First-principles data

1. ZnSb2O4 [P42/mbc]: HSE06 hybrid DFT computed energy gap 3.55 eV
2. AuLaO$_3$ [Pbcm, no. 57]: G0W0 with spin-orbit coupling computed energy gap 3.61 eV